Calculated properties

Within r²SCAN, interstitial vanadium diffusion in rutile SnO2 (path: the lowest for long-range travel along one line, charge +3) (remark: the supercell may bias an open shell's anisotropy; not checked against measurements) is found to have a slope of the migration barrier with tensile biaxial strain in the (001) plane of -49 meV/% and a slope of the migration barrier with tensile strain under uniaxial stress along [100] of -10 meV/%.
Within r²SCAN, an O atom (bonded to 2 In and 1 Zn; 3.98 Å from the defect) at an O vacancy holding one H (charge +1; as H on metal; the missing O was bonded to 2 In and 2 Zn; nearest metals Zn at 2.0 Å, In at 2.1 Å, In at 2.4 Å, Zn at 2.5 Å and Zn at 3.5 Å) in amorphous In-Ga-Zn-O (In:Ga:Zn = 2:1:3) (remark: not checked against measurements; a learned potential made the glass; without the cell's charged background, about 0.2 eV higher per unit of positive charge; with the core hole its sign may differ) is found to have an initial-state O 1s binding-energy shift (relative to its element's mean in the defect-free film) of -0.48 eV and an initial-state O 1s binding-energy shift (relative to the same atom without the defect) of 0.05 eV.
Within DLPNO-CCSD(T)/CBS//B3LYP-D4 plus ωB97M-V/SMD solvation, Si–Si oxidation by HO2⁻(aq) in silicon modeled as the SiHF2-SiH3 cluster (3 further explicit waters, etchant at 1 mol/L, a second alternative to the lowest path found, multistep oxidation) (remark: this method missed its lab check; rough, as a constrained structure stands in for a saddle) is found to have a Gibbs energy barrier at 25 °C (largest rise from the reactants or any minimum reached first) of 39.3 kJ/mol.
Within r²SCAN, S on O's site next to Zr on Si's site in α-quartz SiO2 (P3221) (net spin 1 μB at charge -1 and 0 μB at charge -2) (remark: it has rearranged away from the named sites; one vibration describes it poorly; such barriers missed their lab check, and real ones can be far lower) is found to have a classical capture barrier from the configuration-coordinate curves (electron capture at charge -1) of 0.58 eV.
Within LAK on r²SCAN geometries, an In atom (bonded to 5 O; 3.69 Å from the defect) at interstitial H (charge -1; as H on metal; nearest metals In at 1.8 Å, In at 1.9 Å, In at 2.9 Å, In at 3.2 Å and In at 3.3 Å) in non-crystalline In-Ga oxide of metal composition In:Ga = 3:1 (remark: such values missed their lab check, which had only other elements; a learned potential made the glass; usually not the lowest form at this charge) is found to have a quadrupole coupling C_Q of ¹¹⁵In of 256 MHz.
An O atom (bonded to 3 In; 3.65 Å from the defect) at an O vacancy (charge +2; the missing O was bonded to 4 In; nearest metals In at 2.3 Å, In at 2.5 Å, In at 2.5 Å, In at 2.7 Å and In at 3.7 Å) in amorphous In2O3 (a-In2O3) was studied in r²SCAN (remark: not checked against measurements; a learned potential made the glass; without the cell's charged background, about 0.2 eV higher per unit of positive charge; with the core hole its sign may differ), where its initial-state O 1s binding-energy shift (relative to its element's mean in the defect-free film) equals -0.11 eV and its initial-state O 1s binding-energy shift (relative to the same atom without the defect) equals -0.07 eV.
the formation of AlH(CH2)(CH3) and HBr from AlH(CH3)2 and a free Br atom via gas-phase abstraction was studied in ωB97X-D3(BJ), where its C-H distance (reacting bond in the first reactant) equals 1.11 Å, its C-H Mayer bond order (reacting bond in the first reactant) equals 0.93, its Hirshfeld charge on the Al in the first reactant equals 0.55 e and its Hirshfeld charge on the C at the reaction site in the first reactant equals -0.32 e.
A C atom (in C2H5Zn; bonded to 2 H, C and Zn) of the adsorbed product of the step ZnEt2 → ZnEt* + Et* on bare Ni(111) (coverage 1.20 per nm²) was studied in r²SCAN ΔSCF on r²SCAN+rVV10 geometries (remark: not checked against measurements; the product may have lower forms), where its core-level C 1s binding-energy shift (relative to C bonded to 2 H, C and Zn in gaseous ZnEt2, after adding the adsorbate-free surface's work function) equals -1.39 eV, its initial-state part of the C 1s shift (relative to C bonded to 2 H, C and Zn in gaseous ZnEt2, after adding the adsorbate-free surface's work function) equals 0.81 eV and its final-state (screening) part of the C 1s shift (relative to C bonded to 2 H, C and Zn in gaseous ZnEt2, after adding the adsorbate-free surface's work function) equals -2.20 eV.
Interstitial In in V2N (P-31m) was studied in optB86b-vdW on r²SCAN geometries (remark: not checked against measurements), where its solution energy (against bulk In) equals 7.40 eV.
A carbon dopant on an oxygen site in α-Ga2O3 (-1 charge state with 1 unpaired e⁻) was studied in PBEsol, where its on-site force constant of C (softest direction) equals 8.9 eV/Å², its on-site force constant of C (intermediate direction) equals 19.9 eV/Å² and its on-site force constant of C (stiffest direction) equals 25.7 eV/Å².
Within r²SCAN, an O atom (neighbours Ga at 1.91 Å (which has 4 O), In at 2.13 Å (3 O), In at 2.20 Å (5 O); 2.96 Å from the defect) at an O vacancy holding one H (charge 0; as H on metal; the missing O was bonded to 3 In and 1 Zn; nearest metals Zn at 1.8 Å, In at 2.2 Å, In at 2.4 Å, In at 2.4 Å and Ga at 3.7 Å) in amorphous InGaZnO4 (remark: not checked against measurements; a learned potential made the glass; it may ionize in a larger cell; this form is never the stable one in HSE06) is found to have an isotropic ¹⁷O hyperfine coupling of -50.8 MHz, a principal ¹⁷O hyperfine value (smallest in size) of -36.6 MHz, a principal ¹⁷O hyperfine value (middle in size) of -37.0 MHz and a principal ¹⁷O hyperfine value (largest in size) of -78.9 MHz.
Within PBEsol on HSE06 geometries, antisite phosphorus on the indium sublattice next to antisite phosphorus on the indium sublattice in zincblende InP (charge -1, spin 1/2, about C1 symmetry, nucleus: In with 4 P at 2.55 to 2.57 Å, 3.74 Å from the atom with the most spin) (remark: this charge is never the stable one; the isotropic part lacks core polarization) is found to have an isotropic ¹¹⁵In hyperfine coupling a of 260 MHz and an axial ¹¹⁵In hyperfine coupling b (A∥ = a + 2b) of 5.82 MHz.
The band of the bend of OH bonded to two Hf (mixed with the antisymmetric Hf-O stretch of O bonded to two Hf; the 4th highest in wavenumber of 5 such; one mode per cell) at the reacting site before the step O-HfCl3* + H2O → O-HfCl2(OH)* + HCl (earlier: HfCl4 binds at O-H and loses Cl as HCl) on amorphous HfO2 with 6.7 OH per nm² (1.2 nm² cell) was studied in PBEsol (remark: not checked against measurements; one small patch, and a learned potential made the glass), where its infrared intensity (per cell, field normal to the surface) equals 110 km/mol.
Within transition-state theory on r²SCAN+rVV10, the etch step *GaF2 + F2(g) → *GaF2-F + F (on 1 P), where F is shared with Ga (F2 splitting its F-F bond; once the site has reacted with 2 F2) on (110) face of GaP with no preadsorbed species (cell area 1.25 nm²) (remark: not checked against measurements; a barrierless path may exist; a higher saddle may lie on the way; a lower path may exist; a surface atom is also pulled from its site; the molecule first splits at other atoms; the saddle covers only a later part of the step) is found to have a log10 of the rate constant of crossing the barrier in s⁻¹ (from the start of the path, 25 °C) of 3.6, a log10 of the rate constant of crossing the barrier in s⁻¹ (from the start of the path, 250 °C) of 7.5 and a log10 of the rate constant of crossing the barrier in s⁻¹ (from the start of the path, 600 °C) of 9.5.
Within optB88-vdW//rev-vdW-DF2, the reaction HN(CH3)2* → N(CH3)2* + H* on Si/Ti-terminated Ti5Si3(0001) (remark: not checked against measurements; the program warned about an electronic state) is found to have a reaction energy (each species adsorbed separately) of -1.54 eV.
Within G0W0@ωB97X-D3(BJ)//ωB97X-D3(BJ), gaseous RhH(PF3)4 (name: hydridotetrakis(trifluorophosphine)rhodium) (remark: not checked against measurements) is found to have a binding energy of occupied level 1 (counted from the highest, with levels of like energy grouped) of 9.4 eV, a binding energy of occupied level 2 (counted from the highest, with levels of like energy grouped) of 11.5 eV, a binding energy of occupied level 3 (counted from the highest, with levels of like energy grouped) of 11.9 eV, a binding energy of occupied level 4 (counted from the highest, with levels of like energy grouped) of 13.8 eV, a binding energy of occupied level 5 (counted from the highest, with levels of like energy grouped) of 14.5 eV and a binding energy of occupied level 6 (counted from the highest, with levels of like energy grouped) of 15.2 eV.